Task: estimate the r2SCAN result for CaAl2O4 (No. 11).
Answer: electronic permittivity 3.08, lowest optical vibration at Γ 158 cm⁻¹ and highest vibration at Γ, with the longitudinal shift 845 cm⁻¹

Task: estimate the r2SCANh result for CaPbZr2O6 (No. 26).
Answer: electronic permittivity 4.71, lowest optical vibration at Γ 58 cm⁻¹ and highest vibration at Γ, with the longitudinal shift 789 cm⁻¹